## rock-salt MgO, (N_O + N_O) complex, charge +1, spin 1/2, about D2h symmetry, nucleus: O with 6 Mg at 2.06 to 2.15 Å, 3.35 Å from the atom with the most spin, mean of 8 alike
HSE results
remark: this charge is never the stable one
principal ¹⁷O hyperfine value (smallest in size): -0.11 MHz
principal ¹⁷O hyperfine value (middle in size): -0.14 MHz
principal ¹⁷O hyperfine value (largest in size): -1.79 MHz
core-polarization part of the isotropic ¹⁷O hyperfine coupling: 0.30 MHz

## cubic CdTe, (H_i + H_i) complex, charge 0, D2d symmetry, local vibrational mode: the 5th highest of 5, a hindered rotation of H2, far from harmonic, degenerate
r²SCAN results
harmonic wavenumber: 169 cm-1

## polar orthorhombic (Pca21) ZrO2 with Lu on 6.25% of the cation sites and compensating vacancies on 1.56% of the O sites, (111) film at 0% biaxial strain, one quasi-random Zr30Lu2O63 cell, uniform polarization reversal with the polar and spacer layers swapping roles
r²SCAN results
remark: not checked against measurements
switching barrier: 33.5 meV per formula unit
energy of the reversed state relative to the start, with the dopants left in place: 13.1 meV per formula unit
spontaneous polarization (half the charge switched along c): 46.7 μC/cm²

## reaction Al(C2H5)3* → Al(C2H5)2* + C2H5* on Al-terminated RuAl(100) precovered with 2.5 (EtCp) per nm², slab area 1.61 × 10⁻¹⁴ cm² per cell
harmonic transition-state theory on rev-vdW-DF2 results
remark: this method missed its lab check on clean surfaces' barriers; the barrier may be far too high, as the path may not begin at the reactant's lowest pose; the layer rearranges into a higher form than its reference, and a lower one may exist; the search may have missed a lower arrangement of the layer; no saddle, and the path may rise further; may be too fast, as any rise to the separated fragments isn't counted
log10 of the forward rate constant in s⁻¹ (200 °C): 0.5
log10 of the forward rate constant in s⁻¹ (300 °C): 2.3
log10 of the forward rate constant in s⁻¹ (400 °C): 3.6

## In-Ga-Zn oxide (amorphous, 3:2:1 metal atomic ratio), metal with a share of the trapped electrons at interstitial H (charge -1; with two electrons trapped on metals)
r²SCAN results
remark: such values missed their lab check; a learned potential made the glass; most sites may ionize in a larger cell; some sites aren't minima in HSE06; some sites include a lasting rearrangement of the glass; most sites are probably less stable than at charge +1
size of the quadrupole coupling C_Q of ⁷¹Ga (mean over 5 sites where that is Ga): 18.5 MHz
size of the quadrupole coupling C_Q of ⁷¹Ga (lowest of 5 sites where that is Ga): 8.6 MHz
size of the quadrupole coupling C_Q of ⁷¹Ga (highest of 5 sites where that is Ga): 23.9 MHz
scatter (1σ) of the size of the quadrupole coupling C_Q of ⁷¹Ga (over 5 sites where that is Ga): 6.1 MHz

## unsupported 8-cation-layer HfO2 (110) slab cleaved from the tetragonal P42/nmc phase, hkl relative to a 3.6 Å × 3.6 Å × 5.2 Å cell, unpassivated
LDA on r2SCAN+rVV10 geometries results
remark: not checked against measurements; it may have no barrier to the lower form; only metastable
magnitude of the difference between its faces' vacuum levels: 0.06 eV

## zinc-blende GaAs (space group No. 216), substitutional vanadium on the Ga site, charge 0, spin 1, about Td symmetry, nucleus: As with 4 Ga at 2.45 to 2.46 Å, 6.18 Å from the atom with the most spin, mean of 12 alike
HSE results
remark: the isotropic part lacks core polarization; in a test radical the isotropic part was over 25% off the all-electron value
isotropic ⁷⁵As hyperfine coupling a: -1.41 MHz
axial ⁷⁵As hyperfine coupling b (A∥ = a + 2b): -0.63 MHz

## SH/H-terminated Ge(100)-(2×1) (one of each per dimer, all SH on the same side of the dimer row), band of the antisymmetric C-H stretch of CH3 bonded to N (the lower in wavenumber of 2 such; 9 modes per cell) at the reacting site after the step S-H* + Hf(NMe2)4 → S-Hf(NMe2)3* + HNMe2, computational cell 1.3 nm² in area
GGA-PBEsol results
remark: not checked against measurements; the product may have lower forms; rough, from few k-points
infrared intensity (per cell, summed over both in-plane directions): 270 km/mol

## aqueous cleavage of the Si-O bond of Si(OH)2-O in the ring Si(OH)2O(SiH2O)4 (a cluster model of SiO2) by F⁻ with NH4⁺, 1 M pre-complexed etchant, +3 explicit H2O, associative route
ωB97M-V/SMD//B3LYP-D4 results
remark: this method missed its lab check; the change with temperature is unreliable
Gibbs energy barrier at 80 °C (largest rise from the reactants or any minimum reached first): 66.6 kJ/mol
log10 of the Eyring rate per bond in s⁻¹ (80 °C, 1 mol/L of preassociated etchant): 3.0

## bare WC(0001), ending in W, etch step CH3Cl(g) → CH3 (on 3 W) + Cl (on 3 W) (CH3Cl breaking its C-Cl bond), 0.88 nm² cell
RPBE//r2SCAN+rVV10 results
remark: not checked against measurements
adsorption energy before reaction (negative if bound): -0.05 eV
reaction energy (from the separated reactants to the product): -2.57 eV
energy of the same dissociation (from the separated reactants to its lowest product found, which may be bonded otherwise than in the equation): -2.69 eV

## N dangling bond (backed by two Si) near the interface of Si3N4 on GaN(1-100), 3.4 Å into the amorphous Si3N4 from interface 2, total charge 0, reaction: N• + H2 → N-H + H
HISS results
remark: one path at one site in one model; the released atom ends up bonded, not free; more than one step, with one saddle converged; not checked against measurements
forward barrier: 0.21 eV

## reaction of Sc(NH2)2Cl with NH3 to form Sc(NH2)3 and HCl in the gas phase
collision-limit rate theory on ωB97M-V//ωB97X-D3(BJ) results
remark: this method missed its lab check on rates; no saddle was found, and the real rate may be far lower; the pair may be trapped as a complex
log10 of an upper bound on the rate constant in cm³ molecule⁻¹ s⁻¹ (100 °C, high-pressure limit): -26.8
log10 of an upper bound on the rate constant in cm³ molecule⁻¹ s⁻¹ (200 °C, high-pressure limit): -23.1
log10 of an upper bound on the rate constant in cm³ molecule⁻¹ s⁻¹ (300 °C, high-pressure limit): -20.6
log10 of an upper bound on the rate constant in cm³ molecule⁻¹ s⁻¹ (400 °C, high-pressure limit): -18.9